| compound | space group | system | method | remark | result |
|---|---|---|---|---|---|
| amorphous InGaZnO4 surface with 6.9 OH groups per nm² | - | band of the Ga-O stretch of OH bonded to Ga (the higher in wavenumber of 2 such; one mode per cell) at the reacting site before the step O-H* + O-AlMe2* → (O)2AlMe* + CH4 (earlier: AlMe3 monomer binds at O-H and loses Me as CH4), 1.2 nm² surface cell | rev-vdW-DF2 | one small patch, and a learned potential made the glass | mean bond length ⟨r⟩ of the stretching bonds 1.804 Å |
| clean (110) surface of tungsten | - | N atom (bonded to 2 C and Zr) of intact adsorbed ZrCp(NMe2)3, coverage = 0.88/nm2 | r²SCAN ΔSCF on r²SCAN+rVV10 geometries | its lab check passed, but had no case like this; partly dissociated, with a bond stretched by over 18%; the hole is probably overscreened in this small cell; a charge-transfer final state, so the main line may lie higher | N 1s binding energy (referenced to the Fermi level, calibrated to one measured line) 398.01 eV |
| the first transition state in the aqueous cleavage of the Hf-O bond of Hf(OSiH3)2(OH)-OSiH3 (a cluster model of a silicate of Hf) by F⁻ | - | 3 further explicit waters, etchant at 1 mol/L, a path on which the metal first binds the new group; at this point: Hf-F forms | B3LYP-D4/C-PCM | - | Hf–O(leaving group) distance 2.040 Å; magnitude of the imaginary wavenumber 112 cm^-1; Hf···F distance for the bond being formed 2.728 Å; angle between the forming bond and the leaving-group bond 136 degrees |
| bixbyite In2O3 | Ia-3 | F–C complex (F_O–C_O), charge 0, spin 1/2, about C1 symmetry, nucleus: In with 1 C at 2.11 Å and 4 O at 2.14 to 2.28 Å, 2.11 Å from the atom with the most spin | DFT-HSE06 | this charge is never the stable one | quadrupolar coupling constant CQ of ¹¹⁵In -458 MHz; EFG asymmetry parameter η 0.09; Voronoi atomic spin population ρ 0.006 electrons; PAW-sphere s spin population of the atom -0.009 electrons; d contribution to the site's PAW-sphere spin magnetisation 0.007 electrons |
| amorphous As2Se3 | - | one HF molecule, at one cell's bottleneck, centred 2.54 Å from the nearest atom of the undisturbed glass, closest contact H to Se 2.44 Å, at the transition state | r²SCAN+rVV10 | a learned potential made the glass | atoms-in-molecules (AIM) net molecular charge -0.08 e; guest molecule bond length 0.946 Å; maximum displacement d_max of any glass atom 0.85 Å; glass strain energy 0.26 eV |
| fluorinated monoclinic ZrO2(-111), with 18.0 F per nm² | - | top Zr atom (originally bonded to 6 F; already out on the surface, 6.4 Å from its lattice site) carrying 2 OCH3 (the surface has 2 F fewer), in a rebuilt form of the surface, 1.33 nm² cell | r²SCAN+rVV10 | includes a rearrangement of the surface; the surface has many rebuilt forms, and lower ones may exist; the surface is metastable, as it has a lower form | atoms-in-molecules (AIM) Bader charge of Zr 2.78 e; total ligand charge by Bader partitioning -1.18 e; outward atomic displacement of Zr -2.73 Å; d_min(Zr–surface) 2.04 Å; no. of Zr-surface bonds left 5 |
| the reaction acac* → CH3C(O)CHC(CH2)O* + H* on Al/Ru-terminated RuAl(110) | - | acac: acetylacetonate | harmonic transition-state theory on optB88-vdW//rev-vdW-DF2 | the same calculation in rev-vdW-DF2 missed its lab check on barriers | log10 k_fwd (s⁻¹) at 200 °C 7.9; log10 k_fwd (s⁻¹) at 300 °C 8.8; log10 k_fwd (s⁻¹) at 400 °C 9.4; log10(k_rev/s⁻¹) at 300 °C, per site at unit coverages 7.0 |
| TiO2 (anatase, 16 f.u.) with 2 of the Ti sites occupied by Nd and 1 of the O sites vacant | - | lowest-energy config. found, stress σ = 0, s.g. P1, ideal anatase axes a ≤ b | r²SCAN+rVV10 | not checked against measurements; the anatase cell is partly reconstructed; functionals give different space groups | largest cell-angle deviation Δθ_max from 90° 1.5 degrees |
| amorphous In-Ga-Zn oxide (In:Ga:Zn = 10:1:1) | - | Ga atom (bonded to 5 O at 1.84 to 2.21 Å), defect-free, quenched sample 7 | r²SCAN with semicore states | such values missed their lab check; a learned potential made the glass | C_Q (e²qQ/h) of ⁷¹Ga 20.2 MHz |
| Ru grain-boundary diffusion in fcc Rh along the Σ5 (210)[001] symmetric tilt boundary | - | - | DFT-r2SCAN | this method missed its lab check; not relaxed in its magnetic state | diffusion barrier of the Ru_RhV_Rh pair along [001] 1.24 eV |
| cubic GaP | - | Ga-on-P antisite defect, charge +1, spin 3/2, about Td symmetry, nucleus: P with 4 Ga at 2.34 to 2.37 Å, 3.88 Å from the atom with the most spin, mean of 12 alike | DD-PBE0 on HSE06 geometries | the ground state is unsure; the isotropic part lacks core polarization | isotropic ³¹P hyperfine coupling constant 15.6 MHz; dipolar ³¹P hyperfine coupling T (A∥ = A_iso + 2T) 7.14 MHz |
| MoCp(CO)2(NO) adsorbed on Mo(321) precovered with 10.8 H per nm² | - | supercell area of 1.67 nm² | rev-vdW-DF2 | an adsorbed state may be short-lived | q_ads (Bader) -3.21 e; ΔWF on adsorption -0.67 eV; largest harmonic frequency of the adsorbed species 3158 cm^-1 |
| 4H-SiC | P63mc | vanadium at the Si position adjacent to Sc at the Si position, 4H, 0 charge state, two Si sites coordinated by 4 C (1.88–1.89 Å) and by 4 C (1.89–1.90 Å) respectively | DFT-r2SCAN | such values missed their lab check | C 1s EB(defective) − EB(pristine) in the initial-state picture for an atom 1.3 Å from the defect centre -0.04 eV; C 1s EB(defective) − EB(pristine) in the initial-state picture for an atom 2.0 Å from the defect centre 0.34 eV; ΔEB(C 1s) relative to the perfect crystal (initial state, mean of 2 atoms 2.7 Å from the defect centre) -0.92 eV; ΔEB(Si 2p) relative to the perfect crystal (initial state, mean of 2 atoms 2.7 Å from the defect centre) -0.09 eV; ΔEB(C 1s) relative to the perfect crystal (initial state, mean of 2 atoms 3.0 Å from the defect centre) 0.23 eV; C 1s EB(defective) − EB(pristine) in the initial-state picture for an atom 3.5 Å from the defect centre -0.89 eV |
| Br-passivated 2×1 Si(100) surface with each dimer atom capped by a single Br | - | one impact of a neutral 35 eV Ar atom, θin = 0°, aimed 0.1 Å from the topmost atom, here Br, along a line 0.10 Å from Br 2.1 Å above the top and 0.70 Å from Si in the top level, surface at 0 K | DFT-r2SCAN | not checked against measurements; one trajectory, not a mean | ΔE from the pre-impact slab and free projectile to the relaxed slab and everything that left it, at rest 1.66 eV |
| amorphous In-Ga-O with In:Ga = 2:1 | - | 48 In atoms, melt-quench model no. 5, without defects | LAK on r²SCAN geometries | such values missed their lab check, which had only other elements; a learned potential made the glass | avg. ¹¹⁵In QCC magnitude (C_Q, all sites) 190 MHz; magnitude of the ¹¹⁵In quadrupole coupling constant C_Q averaged over the 15 atoms with 5 O nearest neighbors 181 MHz; magnitude of the ¹¹⁵In quadrupole coupling constant C_Q averaged over the 29 atoms with 6 O nearest neighbors 194 MHz; magnitude of the ¹¹⁵In quadrupole coupling constant C_Q averaged over the 3 atoms with 7 O nearest neighbors 154 MHz |
| non-polar orthorhombic (Pbcn) Hf0.75Zr0.25O2 with Ga on 6.25% of the cation sites and compensating vacancies on 1.56% of the O sites | - | stress-free, one quasi-random Hf23Zr7Ga2O63 cell | r²SCAN+rVV10 | - | average Bader charge of Ga 2.02 e; average Bader charge of Hf 2.73 e; average Bader charge of Zr 2.69 e; average Bader charge of O -1.36 e |